{"formula": "ScTiN", "sg": "No. 62", "case": "neutral N vacancy, 24-atom supercell", "xc": "r2SCAN+rVV10", "DOS within ~0.4 eV of EF [states/eV per atom]": 0.790}